Simulation summary

We ran r²SCAN on LaZrIn$_6$ in P4/mmm and found that its unscreened intraband plasma energy is 4.91 eV, its lowest bare plasma energy over all polarisations is 4.83 eV, its lowest volume plasmon energy E$_p$ is 12.26 eV, its Q$_{LSP}$ (−ε′/ε″) at 633 nm is 0.30, its solar absorptance α$_s$ (opaque) is 33 % and its T$_{lum}$ (film thickness 10 nm) is 18 %.
When ZrCr$_2$ in I4$_1$/amd is calculated with r²SCAN, the number of electrons in occupied 4d states per Zr atom is 3.1, the normalized first moment of the occupied Zr 4d projected density of states about E$_F$ is -1.59 eV, the number of electrons in occupied 3d states per Cr atom is 5.0 and the normalized first moment of the occupied Cr 3d projected density of states about E$_F$ is -1.82 eV.
When La$_3$Rh$_7$Au$_2$ in R-3m is calculated with r²SCAN, the B$_0$ is 152 GPa.
We ran r²SCAN+rVV10 on UHg3Se2F6 in C2/m and found that its effective mass of electrons at an angle of 5° to the crystallographic a axis is 1.9 mₑ, its m$_e$*[010] is 2.4 mₑ and its conduction-band effective mass at 5° from the normal to the (001) plane is 11 mₑ.
We ran r²SCAN on TiMn2Co in F-43m and found that its magnetic moment per atom is 0.25 μB/atom.
We ran r²SCAN on Ba$_2$Pd$_2$Pt in Immm and found that its DOS at the Fermi level is 0.23 per eV per atom.
When CuAlCr4Se8 in F-43m is calculated with r²SCAN, the magnetic moment per atom is 0.86 μB/atom.
We ran r²SCAN+U on BaCa2CuF8 in P-1 and found that its Bader partial charge averaged over Ba sites is 1.72 e, its Bader partial charge averaged over Ca sites is 1.70 e, its Bader partial charge averaged over Cu sites is 1.40 e and its Bader partial charge averaged over F sites is -0.81 e.
When Nb3SeBr4Cl3 in P3m1 is calculated with r²SCAN+rVV10, the in-plane (ab) electron effective mass is 6.3 mₑ and the electron effective mass along the c axis is 1.7 mₑ.
We ran r²SCAN on NaMgGaF$_6$ in P-31c and found that its m*$_{DOS}$ (electrons) is 0.60 mₑ, its effective conduction band density of states (300 K) is 1.2e+19 cm^-3, its energy difference between the first and second conduction bands is 1.10 eV, its effective mass of holes is 19 mₑ, its hole DOS effective mass is 28 mₑ and its effective DOS N$_v$ (T = 300 K) is 3.7e+21 cm^-3.
We ran r²SCAN on Y$_2$FeB$_6$ in Pbam and found that its unscreened intraband plasma energy is 1.57 eV, its lowest bare plasma energy over all polarisations is 1.41 eV, its lowest volume plasmon energy E$_p$ is 19.29 eV, its solar absorptance α$_s$ (opaque) is 53 %, its T$_{lum}$ (film thickness 10 nm) is 26 % and its width of the hyperbolic region is 0.00 eV.
We ran r²SCAN+rVV10 on PbGa$_2$Br$_4$ in Cmmm and found that its electron effective mass along the c axis is 0.30 mₑ, its effective electron mass in the a direction is 0.33 mₑ and its m$_e$*[010] is 0.62 mₑ.
We ran r²SCAN on Sr$_4$MgRe$_2$O$_{12}$ in R-3m and found that its V$_{zz}$(Mg) is 0.03 ×10²¹ V/m², its EFG asymmetry parameter η at the Mg site is 0.00, its abs(C$_Q$) for Mg is 0.142 MHz, its highest zero-field quadrupole resonance frequency of the Mg nuclei is 0.043 MHz, its V$_{zz}$(Re) is 4.13 ×10²¹ V/m² and its EFG asymmetry parameter η at the Re site is 0.00.
We ran r²SCAN on TiIrZn$_3$ in P2$_1$/m and found that its density of states at the Fermi level with spin-orbit coupling is 0.34 per eV per atom and its cohesive energy per atom with spin-orbit coupling (SOC) is 3.45 eV per atom.
We ran r²SCAN on AgIrO$_3$ in P-1 and found that its ρ × λ (worst axis) is 352 ×10⁻¹⁶ Ω m².
When Sc$_3$Rh$_4$Cu in R-3m is calculated with r²SCAN, the ρ × λ (worst axis) is 16.1 ×10⁻¹⁶ Ω m².
We ran r²SCAN+rVV10 on RbTlCl3 in R-3 and found that its energy offset between the first and second valence bands is 1.07 eV.
We ran HSE on UK2RbF6 in R3 and found that its calculated smallest valence-to-conduction band separation at the same k-point is 1.59 eV.
When YbCu$_2$Mo$_3$O$_{12}$ in P2$_1$/m is calculated with r²SCAN+U, the magnitude of m$_s$(Yb) with SOC is 0.66 μ_B, the magnitude of m$_s$(Cu) with SOC is 0.49 μ_B and the total spin moment M$_{spin}$ with spin–orbit coupling (SOC) is 1.90 μB per formula unit.
When La$_4$ZnSe$_2$S in P2/m is calculated with r²SCAN+rVV10, the average QTAIM atomic volume of La is 24.1 Å³, the average QTAIM atomic volume of Zn is 32.5 Å³, the average QTAIM atomic volume of Se is 32.7 Å³ and the average QTAIM atomic volume of S is 29.3 Å³.
We ran r²SCAN on LaRu$_2$Ga$_3$ in Cmcm and found that its DOS at the Fermi level is 0.54 per eV per atom.
We ran r²SCAN+U shifted to the HSE06 gap on Li$_2$Cr$_3$NbO$_8$ in P6$_3$mc and found that its refractive index in the long-wavelength limit is 2.13, its high-frequency dielectric constant is 4.53, its n at 589 nm is 2.19, its birefringence in the long-wavelength limit is 0.019, its Δn(589 nm) is 0.019 and its Abbe value is 23.
When HfTiSn in P6$_3$/mmc is calculated with r²SCAN, the ratio of absorption cross-section to particle volume for a small sphere suspended in water at wavelengths of 400 to 700 nm is 16 μm²/μm³ and the ratio of absorption cross-section to particle volume for a small sphere suspended in water at wavelengths of 700 to 1350 nm is 5.3 μm²/μm³.
We ran r²SCAN on Ti5Ru4Ga in P4/mmm and found that its number of electrons in occupied 3d states per Ti atom is 2.8, its normalized first moment of the occupied Ti 3d projected density of states about E$_F$ is -2.78 eV, its number of electrons in occupied 4d states per Ru atom is 7.4, its normalized first moment of the occupied Ru 4d projected density of states about E$_F$ is -3.30 eV, its number of electrons in occupied 4s states per Ga atom is 1.2 and its normalized first moment of the occupied Ga 4s projected density of states about E$_F$ is -7.53 eV.